{"compound": "clean AlN (10-10) facet", "system": "neutral Ca atom on Al's site, surface cell area 1.23 nm²", "method": "r²SCAN+rVV10", "remark": "this method missed its lab check; includes a rearrangement of the surface", "E_seg (layer 6 → top layer), negative if favorable [eV]": -3.61, "energy change on moving the atom from the sixth layer to the second layer [eV]": -0.59, "E_seg(6→3), negative = favourable [eV]": -0.65, "ΔE(6→4), negative when favorable [eV]": -0.44}
{"compound": "clean InAs(110)", "system": "neutral Cd atom on In's site, 1.57 nm² cell", "method": "r²SCAN+rVV10", "remark": "this method missed its lab check", "E_seg (layer 6 → top layer), negative if favorable [eV]": -0.20, "energy change on moving the atom from the sixth layer to the second layer [eV]": 0.01, "E_seg(6→3), negative = favourable [eV]": -0.01, "ΔE(6→4), negative when favorable [eV]": -0.01}